Computed values

oxygen-vacancy–nitrogen complex near the interface of an amorphous HfO<sub>2</sub> film on amorphous InGaZn<sub>4</sub>O<sub>7</sub>, 1.8 Å from interface 1 on the amorphous InGaZn<sub>4</sub>O<sub>7</sub> side
functional: TASK
remark: one site in one model; shallow levels aren't counted; includes a wider rearrangement of the stack
thermodynamically stable charge state with E<sub>F</sub> at the valence band maximum of amorphous InGaZn<sub>4</sub>O<sub>7</sub>: 4 e
stable defect charge for the Fermi level at the bottom of the conduction band of amorphous InGaZn<sub>4</sub>O<sub>7</sub>: -1 e

Sn_Zn near the a-Al<sub>2</sub>O<sub>3</sub>/a-InGaZn<sub>4</sub>O<sub>7</sub> interface, 0.3 Å from interface 1 on the amorphous InGaZn<sub>4</sub>O<sub>7</sub> side
functional: TASK
remark: one site in one model; shallow levels aren't counted
thermodynamically stable charge state with E<sub>F</sub> at the valence band maximum of amorphous InGaZn<sub>4</sub>O<sub>7</sub>: 2 e
stable defect charge for the Fermi level at the bottom of the conduction band of amorphous InGaZn<sub>4</sub>O<sub>7</sub>: 0.00 e